Computed values

Q: What does r2SCAN give for ZrHf₂Pb₂O₈ (C2/m) (at 5 GPa)?
A: The longest O bond length in the first coordination shell is 2.358 Å and the volumetric strain is -5.393 %.

Task: estimate the r2SCAN result for IrLaBa₂O₆ (C2/m) (-1% biaxial strain in the (001) plane).
Answer: longest O bond length in the first coordination shell 1.975 Å and perpendicular strain ε⊥ along the (001) normal 1.242 %

Q: What does r2SCAN give for monoclinic yttrium sesquioxide (at 5 GPa)?
A: The longest O bond length in the first coordination shell is 2.666 Å and the volumetric strain is -3.059 %.

Q: What does r2SCAN give for Ti₂Al₂O₇ (C2/c) (at 6 GPa)?
A: The longest O bond length in the first coordination shell is 1.970 Å and the volumetric strain is -5.003 %.

Q: What does HSE06+D3 give for CH6N4O4 (P21/c) (at 6 GPa)?
A: The longest O bond length in the first coordination shell is 1.252 Å and the volumetric strain is -15.93 %.

Q: What does HSE06 give for BiYO₂Se (Cmcm) (+2.4% biaxial strain in the (100) plane)?
A: The longest O bond length in the first coordination shell is 2.283 Å and the perpendicular strain ε⊥ along the (100) normal is -1.223 %.

Task: estimate the r2SCAN result for Zr₃Hf₃Y₄O₁₈ (Cm) (at 7.5 GPa).
Answer: longest O bond length in the first coordination shell 2.364 Å and volumetric strain -3.893 %

Task: estimate the HSE06 result for Pb3O4 (Pbam) (-0.5% uniaxial strain along [100]).
Answer: longest O bond length in the first coordination shell 2.506 Å